Computed values

HSE06 predicts that B on Be's site next to Li on Be's site in wurtzite BeO (P63mc) (remark: some electrons of B_Be–Li_Be(-4) may be the host's own; B_Be–Li_Be(-4) may not be converged) has a metastable transition level above valence band (-3/-4) of 8.59 eV and a metastable transition level below conduction band (-3/-4) of 0.99 eV.
r²SCAN+rVV10 with HSE06 band edges predicts that a F-on-S substitution (F_S) in WSeS (tungsten sulfoselenide) (P-6m2) (in the growth environment that most promotes this defect) has a formation energy with Fermi level in mid gap of 1.90 eV.
r2SCAN predicts that a neutral O monovacancy (V_O) in YO(OH) (yttrium oxyhydroxide) (P2_1/m) (2e site (0.75, 0.25, 0.94), under O-rich conditions) has a defect formation energy of 4.14 eV.
r²SCAN+rVV10 predicts that TlTmS2 (10-110) (R-3m) (outermost layer S, subsurface TlTm) has an outer atoms move out from slab middle (S) of -0.09 Å.
HSE06 gives a W-on-Ta substitution (W_Ta) in beta-lithium orthotantalate (C2/c) a transition level above valence band (+1/0) of 4.17 eV, a transition level below conduction band (+1/0) of 2.04 eV, a transition level above valence band (0/-1) of 4.82 eV, a transition level below conduction band (0/-1) of 1.39 eV, a transition level above valence band (-1/-2) of 5.12 eV and a transition level below conduction band (-1/-2) of 1.09 eV.
HSE06 gives La5Si3O13 (10-11) (P6_3/m) (outermost layer half a layer of O, subsurface La, O, half a layer of O and LaSiO, from the bulk band edges) an ionization energy of 2.86 eV.
r²SCAN with HSE06 band edges predicts that Cu at an interstitial site (Cu_i) in Sn2O(SO4) (tin(II) oxysulfate) (P-42_1c) (remark: further charges may be stable) has a unpaired electrons (charge +2) of 1, a unpaired electrons (charge +1) of 0.00 and a unpaired electrons (charge -1) of 0.00.
r²SCAN with HSE06 band edges predicts that La on Sr's site in Sr3CaO4 (Cmmm) (site 4f at 0.25 0.25 0.5) has a transition level above valence band (+1/0) of 4.79 eV and a transition level below conduction band (+1/0) of 0.02 eV.
r2SCAN predicts that a self-trapped hole in SrAl2O4 (P63) has a trapping energy of 0.98 eV, a level above valence band of 2.72 eV and a distortion energy of 1.74 eV.
r²SCAN+rVV10 gives MgCdZn2Te4 (102) (I-42m) (outermost layer MgCdZn2Te4, subsurface MgCdZn2Te4) a surface energy of 0.42 J/m2.
r2SCAN gives a (11-20)-oriented surface of Pr3WO6(BO3) (P6_3) (outermost layer Pr, subsurface Pr and 2 O) (remark: 4f levels left out) a filled surface states above valence top of 0.18 eV and a tensile surface stress averaged over directions of 0.3 N/m.
r2SCAN gives the (10-10) surface of CeCu2Zn3 (P6/mmm) (ending in Cu over 2 Zn) a work function of 4.04 eV.